{"compound": "InAg₅Au₄", "system": "(100) surface slab, about 7 Å thick (on the ordered crystal's own axes), with Cu for the outermost Ag", "method": "DFT-LDA", "remark": "doubtful", "electronic density of states near the Fermi level (within about 0.2 eV) [states/eV per atom]": 0.303}
{"compound": "Rh3Ga", "space_group": "Pmmn", "method": "HSE06 hybrid DFT", "electronic density of states near the Fermi level (within about 0.2 eV) [states/eV per atom]": 0.497}
{"compound": "Ti₆CSb₂(101) surface", "space_group": "Fm-3m", "system": "4.8 Å film", "method": "DFT (PBEsol)", "electronic density of states near the Fermi level (within about 0.2 eV) [states/eV per atom]": 1.302}
{"compound": "AlRu₂Ti(110) surface", "space_group": "P4/mmm", "system": "8.5 Å film", "method": "DFT (PBEsol)", "electronic density of states near the Fermi level (within about 0.2 eV) [states/eV per atom]": 0.695}
{"compound": "Sc3S2", "space_group": "R-3c", "system": "(0001) surface, 11.7 Å film", "method": "r2SCAN meta-GGA", "electronic density of states near the Fermi level (within about 0.2 eV) [states/eV per atom]": 0.916}
{"compound": "ZnLaSi(11-20) surface", "space_group": "P-6m2", "system": "23.0 Å film", "method": "r2SCAN meta-GGA", "electronic density of states near the Fermi level (within about 0.2 eV) [states/eV per atom]": 0.723}
{"compound": "Co₂HfB₂", "space_group": "I4/mmm", "method": "r2SCAN meta-GGA", "electronic density of states near the Fermi level (within about 0.2 eV) [states/eV per atom]": 0.330}
{"compound": "WCr", "space_group": "Pm-3m", "system": "(110) surface, 10.6 Å film", "method": "HSE12", "electronic density of states near the Fermi level (within about 0.2 eV) [states/eV per atom]": 0.435}